1. acetic acid adsorbed on Ir(111), with a quarter layer of O in fcc hollows (2×2), molecular adsorbate, areal density 0.98 nm⁻²: rev-vdW-DF2 (remark: at best metastable, as a reacted form is lower in r2SCAN+rVV10) shortest O(adsorbate)-Ir(surface) bond length 2.14 Å